| Crystal | Space group | Theory | Remark | Result |
|---|---|---|---|---|
| RbN₃ | P4/mmm | MS0 | - | volume 19.8 Å³ per atom |
| MgAlInSe₄ | Imma | PBEsol | doubtful | hole mass (harmonic mean over directions) 0.677 m_e |